DFT results

According to transition-state theory on optB88-vdW//r2SCAN+rVV10, the reaction [CH3O3S]* + MoCl5 → Cl* + [CH3O3S]MoCl4 at a full inhibitor layer of methanesulfonic acid (bound by MeSO3H + OH* → CH3SO3* + H2O; 3.4 per nm²) on amorphous SiO$_2$ film surface with an areal OH density of 4.1/nm² (1.45 nm² cell, gas at 10 Pa) (remark: not checked against measurements; a structure isn't fully relaxed; from a constrained structure, not a true saddle; one patch of a glass that a learned potential made; the slab has a lower form; with estimated vibrations) has a log10(net TOF / s⁻¹) at 250 °C, without competing reactions of -3.8, a log10(net TOF / s⁻¹) at 400 °C, without competing reactions of -3.1 and a log10(net TOF / s⁻¹) at 550 °C, without competing reactions of -2.6.